First-principles data

r2SCAN gives an O atom (bonded to 2 In and 2 Ga; to 1 In and 2 Ga without the defect; 3.93 Å from the defect) at an O vacancy (charge +2; the missing O was bonded to 3 In and 1 Ga; nearest metals In at 2.3 Å, In at 2.3 Å, Ga at 2.5 Å, In at 2.9 Å and Ga at 3.6 Å) in amorphous In-Ga-O with In:Ga = 1:2 (remark: such values missed their lab check; a learned potential made the glass; includes a lasting rearrangement of the glass) a NQCC C_Q for ¹⁷O of 2.80 MHz and an electric field gradient asymmetry parameter of 0.45.
LAK on r2SCAN geometries predicts that an O atom (bonded to 2 Ga and 1 Zn at 1.85 to 1.96 Å) in amorphous In-Ga-Zn-O (In:Ga:Zn = 1:3:6) (defect-free, quenched sample 8) (remark: such values missed their lab check; a learned potential made the glass) has a NQCC C_Q for ¹⁷O of 4.61 MHz.
r2SCAN predicts that an O atom (bonded to 2 Ga and 1 Zn; 3.01 Å from the defect) at an O vacancy holding one H (charge -1; as H on metal; the missing O was bonded to 2 Ga and 1 Zn; nearest metals Ga at 1.4 Å, Ga at 1.6 Å, Zn at 1.7 Å, Zn at 3.2 Å and Zn at 3.3 Å) in amorphous Ga-Zn-O with Ga:Zn = 1:5 (remark: such values missed their lab check; a learned potential made the glass; it may ionize in a larger cell; metals trap two of the electrons, and in HSE06 such forms are almost never as stable as charge +1) has a NQCC C_Q for ¹⁷O of 5.01 MHz and an electric field gradient asymmetry parameter of 0.68.
HSE06 on r2SCAN geometries predicts that an O atom (bonded to 2 Ga and 2 Zn; 2.60 Å from the defect) at an O vacancy with one H 3.9 Å away (charge +1; as H on metal; the missing O was bonded to 3 Ga; the metals nearest to the vacant site are Ga at 1.8 Å, Ga at 2.1 Å, Ga at 2.4 Å, Ga at 2.9 Å and Ga at 3.2 Å) in amorphous Ga-Zn-O with Ga:Zn = 5:1 (remark: such values missed their lab check; a learned potential made the glass) has a NQCC C_Q for ¹⁷O of -3.63 MHz.
HSE06 on r2SCAN geometries predicts that an O atom (bonded to 3 In; 2.59 Å from the defect) at an O vacancy holding two H (charge 0; as two H on metals; the missing O was bonded to 3 In and 1 Zn; nearest metals In at 2.0 Å, Zn at 2.1 Å, In at 2.2 Å, In at 2.3 Å and Zn at 3.6 Å) in amorphous In-Ga-Zn-O (In:Ga:Zn = 2:1:2) (remark: such values missed their lab check; a learned potential made the glass) has a NQCC C_Q for ¹⁷O of 4.40 MHz.
r2SCAN gives an O atom (bonded to 1 In and 2 Ga; 3.54 Å from the defect) at an O vacancy holding one H (charge -1; as H on metal; the missing O was bonded to 1 In and 2 Ga; nearest metals Ga at 1.6 Å, In at 1.7 Å, Ga at 2.2 Å, Ga at 3.3 Å and In at 3.4 Å) in amorphous In-Ga-O with In:Ga = 1:5 (remark: such values missed their lab check; a learned potential made the glass; metals trap two of the electrons, and in HSE06 such forms are almost never as stable as charge +1; includes a lasting rearrangement of the glass) a NQCC C_Q for ¹⁷O of 5.54 MHz and an electric field gradient asymmetry parameter of 0.46.
LAK on r2SCAN geometries gives an O atom (bonded to 1 In, 1 Ga and 2 Zn; to 2 In, 1 Ga and 1 Zn without the defect; 2.57 Å from the defect) at interstitial H (charge -1; as H on metal; nearest metals Ga at 1.8 Å, In at 1.9 Å, Ga at 2.6 Å, In at 2.8 Å and Zn at 3.5 Å) in non-crystalline InGaZnO<sub>4</sub> formed by cooling at 3 kelvin per picosecond (remark: such values missed their lab check; a learned potential made the glass; usually not the lowest form at this charge; includes a lasting rearrangement of the glass; the sign means little, as η is near 1) a NQCC C_Q for ¹⁷O of -2.90 MHz.
r2SCAN gives an O atom (bonded to 1 Ga and 3 Zn; 3.58 Å from the defect) at interstitial H (charge -1; as H on metal; nearest metals Zn at 1.7 Å, In at 1.9 Å, In at 2.7 Å, In at 3.3 Å and Ga at 3.3 Å) in amorphous In-Ga-Zn oxide (In:Ga:Zn = 5:1:3) (remark: such values missed their lab check; a learned potential made the glass; usually not the lowest form at this charge; the sign means little, as η is near 1) a NQCC C_Q for ¹⁷O of 2.80 MHz and an electric field gradient asymmetry parameter of 0.91.
r2SCAN with semicore states predicts that an O atom (bonded to 2 In, 1 Ga and 1 Zn at 1.85 to 2.43 Å) in amorphous In-Ga-Zn oxide (In:Ga:Zn = 3:2:1) (defect-free, quenched sample 8) (remark: such values missed their lab check; a learned potential made the glass) has a NQCC C_Q for ¹⁷O of -3.30 MHz.
HSE06 on r2SCAN geometries gives an O atom (bonded to 4 Zn; 2.82 Å from the defect) at interstitial H (charge -1; as a hydroxyl; nearest metals Zn at 2.2 Å, Zn at 2.3 Å, Zn at 2.4 Å, Zn at 2.4 Å and Zn at 2.5 Å) in amorphous In-Zn-O with In:Zn = 1:5 (remark: such values missed their lab check; a learned potential made the glass; metals trap two of the electrons, and in HSE06 such forms are almost never as stable as charge +1; includes a lasting rearrangement of the glass) a NQCC C_Q for ¹⁷O of -2.98 MHz.
LAK on r2SCAN geometries predicts that an O atom (bonded to 1 In, 1 Ga and 1 Zn; 2.67 Å from the defect) at an O vacancy with one H 2.2 Å away (charge -1; as H on metal; the missing O was bonded to 2 Ga and 1 Zn; the metals nearest to the vacant site are Ga at 1.6 Å, Zn at 1.7 Å, Ga at 2.7 Å, Zn at 3.1 Å and Zn at 3.2 Å) in amorphous In-Ga-Zn-O (In:Ga:Zn = 1:1:2) (remark: such values missed their lab check; a learned potential made the glass; metals trap two of the electrons, and in HSE06 such forms are almost never as stable as charge +1; includes a lasting rearrangement of the glass) has a NQCC C_Q for ¹⁷O of 3.83 MHz.
HSE06 on r2SCAN geometries predicts that an O atom (bonded to 3 Ga; 2.60 Å from the defect) at an O vacancy (charge +2; the missing O was bonded to 3 Ga; nearest metals Ga at 1.7 Å, Ga at 2.0 Å, Ga at 2.8 Å, Ga at 3.3 Å and Ga at 3.3 Å) in a-Ga<sub>2</sub>O<sub>3</sub> (remark: such values missed their lab check; a learned potential made the glass; includes a lasting rearrangement of the glass) has a NQCC C_Q for ¹⁷O of 5.68 MHz.
HSE06 on r2SCAN geometries predicts that an O atom (neighbours In at 2.04 Å (which has 5 O), In at 2.12 Å (5 O), In at 2.27 Å (6 O); 3.03 Å from the defect) at an O vacancy (charge +2; the missing O was bonded to 4 In; nearest metals In at 2.6 Å, In at 2.7 Å, In at 2.7 Å, In at 2.8 Å and Zn at 3.4 Å) in amorphous In-Zn-O with In:Zn = 1:1 (remark: such values missed their lab check; a learned potential made the glass; includes a lasting rearrangement of the glass) has a NQCC C_Q for ¹⁷O of 3.39 MHz and an electric field gradient asymmetry parameter of 0.69.
LAK on r2SCAN geometries predicts that an O atom (bonded to 3 In; 3.80 Å from the defect) at two interstitial H from a split H2 (charge 0; as one H on metal and a hydroxyl; the metals nearest to either H are In at 1.7 Å, Ga at 2.5 Å, In at 2.7 Å, In at 2.8 Å and In at 3.0 Å) in amorphous In-Ga-O with In:Ga = 2:1 (remark: such values missed their lab check; a learned potential made the glass) has a NQCC C_Q for ¹⁷O of 2.56 MHz.
HSE06 on r2SCAN geometries gives an O atom (bonded to 2 In and 2 Zn; 2.63 Å from the defect) at an O vacancy (charge +2; the missing O was bonded to 1 In and 3 Zn; nearest metals Zn at 2.4 Å, In at 2.4 Å, Zn at 2.5 Å, Zn at 2.7 Å and Zn at 2.9 Å) in amorphous In-Zn-O with In:Zn = 1:3 (remark: such values missed their lab check; a learned potential made the glass) a NQCC C_Q for ¹⁷O of 4.99 MHz.
HSE06 on r2SCAN geometries gives an O atom (bonded to 1 In, 1 Ga and 2 Zn; 2.58 Å from the defect) at interstitial H (charge -1; as H on metal; nearest metals In at 1.9 Å, In at 2.1 Å, Zn at 2.7 Å, Zn at 2.9 Å and In at 3.1 Å) in amorphous In-Ga-Zn-O (In:Ga:Zn = 5:1:6) (remark: such values missed their lab check; a learned potential made the glass; usually not the lowest form at this charge) a NQCC C_Q for ¹⁷O of -4.03 MHz.
HSE06 on r2SCAN geometries gives an O atom (neighbours Ga at 1.86 Å (which has 4 O), Ga at 1.89 Å (4 O), Ga at 2.00 Å (4 O); 2.58 Å from the defect) at an O vacancy holding one H (charge +1; as H on metal; the missing O was bonded to 2 Ga and 1 Zn; nearest metals Ga at 1.7 Å, Zn at 1.8 Å, Ga at 3.0 Å, Zn at 3.3 Å and Ga at 3.5 Å) in amorphous Ga-Zn oxide (Ga:Zn = 2:1) (remark: such values missed their lab check; a learned potential made the glass) a NQCC C_Q for ¹⁷O of 5.50 MHz and an electric field gradient asymmetry parameter of 0.12.
LAK on r2SCAN geometries gives an O atom (bonded to 1 In, 1 Ga and 1 Zn; 3.76 Å from the defect) at interstitial H (charge +1; as a hydroxyl; nearest metals Ga at 2.3 Å, In at 2.8 Å, Ga at 3.0 Å, Zn at 3.1 Å and Ga at 3.2 Å) in amorphous In-Ga-Zn-O (In:Ga:Zn = 1:4:1) (remark: such values missed their lab check; a learned potential made the glass; includes a lasting rearrangement of the glass) a NQCC C_Q for ¹⁷O of 4.83 MHz.
HSE06 on r2SCAN geometries predicts that an O atom (bonded to 2 In and 1 Ga; to 2 In and 2 Ga without the defect; 3.01 Å from the defect) at interstitial H (charge +1; as a hydroxyl; nearest metals In at 2.5 Å, Ga at 2.7 Å, In at 2.7 Å, In at 2.8 Å and Ga at 2.9 Å) in amorphous In-Ga-O with In:Ga = 1:1 (remark: such values missed their lab check; a learned potential made the glass) has a NQCC C_Q for ¹⁷O of 3.06 MHz.
LAK on r2SCAN geometries gives an O atom (bonded to 1 Ga and 2 Zn; 2.96 Å from the defect) at interstitial H (charge -1; as H on metal; nearest metals Zn at 1.6 Å, Zn at 1.7 Å, Ga at 2.7 Å, Zn at 3.0 Å and Ga at 3.5 Å) in amorphous Ga-Zn-O with Ga:Zn = 1:2 (remark: such values missed their lab check; a learned potential made the glass; usually not the lowest form at this charge; includes a lasting rearrangement of the glass) a NQCC C_Q for ¹⁷O of 4.51 MHz.
HSE06 on r2SCAN geometries predicts that an O atom (neighbours In at 2.02 Å (which has 5 O), In at 2.07 Å (5 O), In at 2.31 Å (5 O); 2.58 Å from the defect) at interstitial H (charge -1; as H on metal; nearest metals Zn at 1.6 Å, In at 2.3 Å, In at 2.6 Å, Zn at 3.7 Å and Ga at 3.7 Å) in amorphous In-Ga-Zn-O (In:Ga:Zn = 3:1:1) (remark: such values missed their lab check; a learned potential made the glass; usually not the lowest form at this charge; includes a lasting rearrangement of the glass) has a NQCC C_Q for ¹⁷O of 5.10 MHz and an electric field gradient asymmetry parameter of 0.60.
r2SCAN with semicore states predicts that an O atom (bonded to 2 In and 1 Ga at 1.85 to 2.11 Å) in amorphous In-Ga-Zn-O (In:Ga:Zn = 10:1:1) (defect-free, quenched sample 7) (remark: such values missed their lab check; a learned potential made the glass) has a NQCC C_Q for ¹⁷O of 4.71 MHz.
LAK on r2SCAN geometries predicts that an O atom (bonded to 3 In and 1 Zn; 2.79 Å from the defect) at interstitial H (charge -1; as a hydroxyl; nearest metals Zn at 2.4 Å, In at 2.5 Å, Zn at 2.8 Å, Zn at 2.8 Å and Zn at 2.9 Å) in amorphous In-Zn oxide (In:Zn = 2:1) (remark: such values missed their lab check; a learned potential made the glass; it may ionize in a larger cell; metals trap two of the electrons, and in HSE06 such forms are almost never as stable as charge +1; includes a lasting rearrangement of the glass) has a NQCC C_Q for ¹⁷O of 2.54 MHz.
LAK on r2SCAN geometries predicts that an O atom (bonded to 1 In and 2 Ga; 3.41 Å from the defect) at an O vacancy holding two H (charge 0; as two H on metals; the missing O was bonded to 1 In and 2 Ga; nearest metals Ga at 1.8 Å, In at 2.2 Å, Ga at 2.4 Å, Ga at 3.4 Å and Ga at 3.8 Å) in amorphous In-Ga-Zn-O (In:Ga:Zn = 2:3:1) (remark: such values missed their lab check; a learned potential made the glass) has a NQCC C_Q for ¹⁷O of 5.77 MHz.